Simulation summary

4H-carborundum, Ni substituting for Si (NiSi), Si(h) site, total magnetization 3 μ_B (q = -1) and 2 μ_B (q = -2); HISS (remark: such values missed their lab check); vertical emission energy for radiative capture of an electron by the defect in charge state -1 0.98 eV; vertical absorption energy for exciting an electron from the defect at charge -2 to the conduction band 1.66 eV; vertical emission energy for radiative hole capture at charge state -2 2.02 eV; vertical valence-band-to-defect transition energy, initial charge -1 2.70 eV
monoclinic HfO2 (P21/c), Ti on Hf's site, net spin 0 μB at charge 0 and 1 μB at charge -1; DFT-HSE06 (remark: such energies were too low in their lab check); vertical emission energy for radiative capture of an electron by the defect in charge state 0 0.94 eV; vertical absorption energy for exciting an electron from the defect at charge -1 to the conduction band 2.99 eV
diamond (carbon), F substitutional (FC), net magnetization 1 μB (q = 0), 2 μB (q = -1); DFT-HSE06 (remark: may be a broken-symmetry spin state; such energies were too low in their lab check); vertical emission energy for radiative capture of an electron by the defect in charge state 0 1.73 eV; vertical absorption energy for exciting an electron from the defect at charge -1 to the conduction band 1.89 eV; vertical emission energy for radiative hole capture at charge state -1 3.41 eV; vertical valence-band-to-defect transition energy, initial charge 0 3.56 eV
beta-Si3N4 (P63/m), S on N's site, on the N site with 3 Si neighbours at a mean 1.74 Å, net spin 1 μB at charge -2 and 0 μB at charge -3, in a metastable form at charge -3; DD-r2SCAN (remark: it has rearranged away from the named sites; one charge is never the lowest (negative U); such values missed their lab check); vertical emission energy for radiative capture of an electron by the defect in charge state -2 0.64 eV; vertical absorption energy for exciting an electron from the defect at charge -3 to the conduction band 2.84 eV; vertical emission energy for radiative hole capture at charge state -3 4.11 eV; vertical valence-band-to-defect transition energy, initial charge -2 6.31 eV
corundum (aluminum(III) oxide), Ru in an interstitial position (Ruᵢ), net magnetization 1 μB (q = +1), 2 μB (q = 0); DFT-HSE06 (remark: the spin is unsure; such energies were too low in their lab check); vertical emission energy for radiative capture of an electron by the defect in charge state +1 0.25 eV; vertical absorption energy for exciting an electron from the defect at charge 0 to the conduction band 3.51 eV; vertical emission energy for radiative hole capture at charge state 0 4.61 eV; vertical valence-band-to-defect transition energy, initial charge +1 7.86 eV
w-aluminium nitride, Cd substituting for Al (CdAl), net magnetization 1 μB (q = 0), 0 μB (q = -1); DFT-r2SCAN (remark: such energies were too low in their lab check); vertical emission energy for radiative capture of an electron by the defect in charge state 0 3.77 eV; vertical absorption energy for exciting an electron from the defect at charge -1 to the conduction band 4.68 eV; vertical emission energy for radiative hole capture at charge state -1 0.22 eV; vertical valence-band-to-defect transition energy, initial charge 0 1.13 eV
wurtzite GaN (P63mc), Tc on Ga's site, net spin 2 μB at charge +2 and 1 μB at charge +1; DD-r2SCAN (remark: such values missed their lab check); vertical emission energy for radiative capture of an electron by the defect in charge state +2 1.35 eV; vertical absorption energy for exciting an electron from the defect at charge +1 to the conduction band 2.43 eV; vertical emission energy for radiative hole capture at charge state +1 1.26 eV; vertical valence-band-to-defect transition energy, initial charge +2 2.34 eV
monoclinic gallium sesquioxide, W substituting for Ga (WGa), at the Ga site with 6 O neighbors (average distance 2.00 Å), spin moment 0 μB in the +3 charge state and 1 μB in the +2 charge state; DD-r2SCAN (remark: such values missed their lab check); vertical emission energy for radiative capture of an electron by the defect in charge state +3 1.84 eV; vertical absorption energy for exciting an electron from the defect at charge +2 to the conduction band 4.24 eV